We ran PET-OMat-S (machine-learned potential) on BaLa$_{2}$Co in P$\bar{3}$m1 and found that its bulk modulus is 19 GPa. When neutral $\mathrm{V_{Sn}}$ in Zr$_{6}$CoSn$_{2}$ in P$\bar{6}$2m (cell size N$_{atoms}$ = 27) is calculated with DFT (r2SCAN), the mean outward displacement of first-shell atoms from the defect site is -0.122 angstrom and the displacement d$_{max}$ of the most displaced host atom is 0.228 angstrom. We ran DFT (r2SCAN) on a Ga$_{4}$GeSb$_{2}$Te(100) slab in I$\bar{4}$2m (film 15.1 angstroms in thickness) and found that its ionization potential (IP) is 4.42 eV. When neutral $\mathrm{Al_{i}}$ in La$_{2}$Ir$_{3}$PdAl$_{4}$ in P$\bar{4}$m2 (cell size N$_{atoms}$ = 40) is calculated with DFT-PBEsol, the density of states N(E) averaged over approximately E$_{F}$ ± 0.4 eV is 0.605 states/eV per atom. When $\mathrm{Ag_{Zn}}$ (9-fold site) in Pt$_{2}$Zn$_{3}$Sn$_{2}$ in P6$_{3}$/mmc (1 of 18 replaced) is calculated with r2SCAN+SOC, the density of states N(E) averaged over approximately E$_{F}$ ± 0.4 eV is 0.269 states/eV per atom. When Au$_{3}$TaSe$_{3}$S in R3m is calculated with DFT-PBEsol (remark: doubtful), the average high-frequency dielectric constant is 8.408 and the long-wavelength index of refraction (isotropic average) is 2.900. When neutral $\mathrm{V_{Cu}}$ in TiCuAl in I4mm (27-atom supercell, referenced to the pure elements) is calculated with vdW-DF-C09 (remark: doubtful: it includes the strain energy of another functional's geometry), the ΔE$_{f}$ is 1.33 eV. When neutral $\mathrm{V_{W}}$ (site 2 of 2) in TaW$_{2}$CrN$_{4}$ in P1 (32-atom supercell, referenced to the pure elements) is calculated with DFT-PBEsol, the ΔE$_{f}$ is -0.43 eV. When WMoGeSi$_{3}$ in Cmcm is calculated with DFT-PBEsol, the Debye temperature from elastic wave velocities is 625.0 K. We ran hybrid DFT (HSE06) on a Hf$_{3}$ZrCN$_{2}$(11$\bar{2}$0) slab in R3m (film 8.0 angstroms in thickness) and found that its density of states N(E) averaged over approximately E$_{F}$ ± 0.2 eV is 0.349 states/eV per atom. We ran hybrid DFT (HSE06) on $\mathrm{Cl_{C}}$ in 211 MAX phase V$_{2}$AlC (1 of 8 replaced) and found that its ΔE$_{sub}$ is 4.02 eV. We ran DFT-PBEsol on Nd$_{2}$BiSb$_{3}$O$_{8}$I$_{2}$ in I4mm and found that its D$_{calc}$ is 7.334 g/cm3, its mean nearest-neighbour (NN) spacing is 2.357 angstrom, its unit-cell edge length a is 5.477 angstrom, its length of lattice vector c is 18.79 angstrom, its mean interatomic distance between bismuth and its 4 nearest neighbouring atoms is 2.295 angstrom and its mean interatomic distance between antimony and its 4 nearest neighbouring atoms is 2.163 angstrom. We ran DFT (LDA) on $\mathrm{As_{P}}$ in CrVO4-type AlPO$_{4}$ (1 of 8 replaced) (remark: doubtful: it includes the strain energy of another functional's geometry) and found that its ΔE$_{sub}$ is 4.30 eV. We ran WC on Hg substituting for Al in Ca4Al6O13 in I-43m (1 in 12) (remark: doubtful: it includes the strain energy of another functional's geometry) and found that its ΔE$_{sub}$ is 8.97 eV. We ran DFT-PBEsol on a thin film exposing the (001) face of BaCaSn (~10 Å thick, outermost Ba replaced by Sr) and found that its calculated minimum direct band gap is 0.350 eV. We ran DFT (LDA) on Al$_{3}$In$_{2}$GaP$_{4}$As$_{2}$ in Cm (remark: doubtful: it includes the strain energy of another functional's geometry) and found that its enthalpy of mixing ΔH$_{mix}$ from the Cm end members In$_{5}$GaP$_{4}$As$_{2}$ and Al$_{5}$GaP$_{4}$As$_{2}$ is 7.448 meV atom⁻¹. When a thin film exposing the (11$\bar{2}$0) face of Co$_{2}$NiSi$_{3}$ (roughly 8 Å in thickness, a {110} face of the cubic parent, outermost cobalt substituted with iridium) is calculated with HSE03+SOC, the work function φ is 4.79 eV. We ran r2SCAN+D3(BJ) on InSbSSe$_{2}$ in P3m1 and found that its hole eff. mass (directional harmonic avg.) is 0.528 m₀. When SrZnBiSb in I4/mmm is calculated with DFT-PBEsol, the calculated band gap E$_{g}$ is 0.00 eV. When a CaIr$_{2}$B$_{2}$(010) slab in Fddd (film 4.6 angstroms in thickness) is calculated with vdW-DF-cx, the work function φ is 4.06 eV. When a neutral vanadium antisite on the Si site (next to 8 Mo and 2 Si) in TaVMo$_{8}$Si$_{6}$ in C2 (cell size N$_{atoms}$ = 32) is calculated with HISS, the density of states N(E) averaged over approximately E$_{F}$ ± 0.4 eV is 0.482 states/eV per atom. When GdRu$_{2}$B$_{2}$ in Fddd is calculated with PBEsol+SOC, the density of states N(E) averaged over approximately E$_{F}$ ± 0.2 eV is 0.391 states/eV per atom, the largest on-site spin moment is 6.744 Bohr magnetons and the largest single-atom μ$_{orb}$ (magnitude) is 0.045 Bohr magnetons. We ran PET-OMat-S (machine-learned potential) on BaCu$_{4}$P$_{2}$ in C2/m and found that its formation energy from the elements is -0.43 eV atom⁻¹. We ran DFT-PBEsol on the (110) surface of Pt2Ni3 in I4/mmm (7.6 Å film) and found that its work function φ is 5.36 eV. When $\mathrm{As_{Ge}}$ in GeSi$_{5}$ in Pm (1 of 8 replaced) is calculated with DFT (LDA) (remark: doubtful: it includes the strain energy of another functional's geometry), the ΔE$_{sub}$ is 0.35 eV. When a Cd$_{5}$ZnS$_{2}$Se$_{4}$(10$\bar{1}$0) slab in P31m (film 12.6 angstroms in thickness) is calculated with Stillinger-Weber (force field), the surface energy σ is 0.85 J/m². When $\mathrm{Co_{Ir}}$ in Ir$_{2}$NiGa in Fm$\bar{3}$m (1 of 16 replaced) is calculated with DFT-PBEsol, the density of states N(E) averaged over approximately E$_{F}$ ± 0.4 eV is 0.999 states/eV per atom, the spin polarisation near the Fermi level is -22.10 %, the cell spin magnetic moment is 12.08 Bohr magnetons and the largest on-site spin moment is 1.488 Bohr magnetons. When $\mathrm{Zr_{Pt}}$ in orthorhombic PtSi in Pnma (Zr doping level: 25%) is calculated with HSEsol, the density of states N(E) averaged over approximately E$_{F}$ ± 0.4 eV is 0.356 states/eV per atom. We ran optPBE-vdW on an Y$_{4}$RuPt$_{3}$(110) slab in P4/mmm (film 7.3 angstroms in thickness) (remark: doubtful: it includes the strain energy of another functional's geometry) and found that its surface energy σ is 1.35 J/m². We ran DFT-PBEsol on the (010) surface of Si3C2Ge in Cm (4.7 Å film) and found that its density of states N(E) averaged over approximately E$_{F}$ ± 0.2 eV is 0.359 states/eV per atom. We ran hybrid DFT (HSE06) on Sr$_{2}$H$_{3}$NO$_{6}$ in P$\bar{6}$2m and found that its calculated largest E$_{g}$ near the Fermi energy is 4.746 eV and its calculated energy gap between occupied and unoccupied states is 4.746 eV. When CaFeIrP$_{2}$ in I$\bar{4}$m2 is calculated with PET-OMat-S (machine-learned potential) (remark: without LO-TO splitting), the highest phonon wavenumber at q = 0 (without LO–TO splitting) is 383 cm^-1.